Simulation summary

According to PBEsol, a helium interstitial (Heᵢ) in AlAs (in the lowest form on its migration path) (remark: not checked against measurements) has an isotropic elastic dipole in charge state 0 (positive for lattice expansion) of 1.7 eV. According to r2SCAN, Mg on Ti's site in anatase TiO2 in I41/amd (net spin 2 μB at charge +2 and 1 μB at charge +1) (remark: the same atoms are lower as another defect; one charge would lose its carrier to a band; such values missed their lab check) has an accepting-mode phonon energy ħΩ for charge state +2, along the +2/+1 configuration coordinate of 32 meV, a structural relaxation energy of the q = +1 state from the atomic positions of the q = +2 state of 1.04 eV, a Huang–Rhys factor S for relaxation in charge state +1 from the geometry of charge state +2 of 20, an accepting-mode phonon energy ħΩ for charge state +1, along the +2/+1 configuration coordinate of 45 meV and an emission bandwidth at 0 K for electron capture by a center of charge +2 of 0.61 eV. According to PBEsol, the band of the Cu-O stretch of O bonded to Cu and Mo (one mode per cell) at the reacting site after the step MoO2Cl2 → MoO2Cl* + Cl* on bare Cu(100) (1.0 nm² cell) (remark: such values missed their lab check in r2SCAN+rVV10; the product may have lower forms) has a wave number (harmonic) of 319 cm⁻¹. At the r²SCAN+rVV10 + transition-state theory with a kT/h prefactor level, three-coordinated Si defect (2 × Si, 1 × O neighbors) near the interface of Si(001) with SiO₂ (1.2 Å into the Si from interface 1, total charge 0, reaction: Si-Cl + H2O → Si-OH + HCl) (remark: one path at one site in one model; an end point may not be fully relaxed; not checked against measurements) shows a base-10 logarithm of the zero-point-corrected forward rate in s⁻¹ at 125 °C of -0.9 and a base-10 logarithm of the zero-point-corrected forward rate in s⁻¹ at 400 °C of 5.0. According to HSE06 on r²SCAN geometries, a Zn atom (bonded to 4 O at 1.89 to 2.04 Å) in amorphous In-Zn oxide (In:Zn = 1:5) (defect-free, quenched sample 4) (remark: such values missed their lab check; a learned potential made the glass; the sign means little, as η is near 1) has a C_Q(⁶⁷Zn) of 26.4 MHz. According to ωB97M-V/SMD//B3LYP-D4, the third transition state in the aqueous cleavage of the B-O bond of B(OH)2-OPO(OH)2 (a cluster model of borophosphosilicate glass) by H3PO4 (3 further explicit waters, etchant at 1 mol/L, associative path; at this point: B-O breaks and H transfer) has a Wiberg bond order (WBO) of the boron–oxygen bond to the leaving group of 0.29, a q_IAO(central B) of 0.92 e and a partial charge on the leaving oxygen from intrinsic atomic orbital analysis of -0.95 e. According to r²SCAN+rVV10, C₂H₄ adsorbed on bare Ti-terminated TiN(111) (coverage 1.08 per nm², intact) (remark: the slab's magnetism is unchecked; the slab's magnetism is probably much exaggerated; at best metastable, as a reacted form is lower in r2SCAN+rVV10) has a shortest C(adsorbate)-Ti(surface) bond length of 2.17 Å, a shortest H(adsorbate)-Ti(surface) bond length of 1.98 Å, a largest change in C-C bond length on adsorption of 0.210 Å and a largest C-H bond length change, adsorbed minus free molecule of 0.066 Å. At the PBEsol level, a palladium interstitial (Pdᵢ) in zincblende SiC (in the lowest form on its migration path) (remark: not checked against measurements) shows a relaxation volume for q = +1, E_F at the VBM of 18.4 Å^3 and a relaxation volume in charge state +1 with the Fermi level at the conduction band minimum of 17.8 Å^3.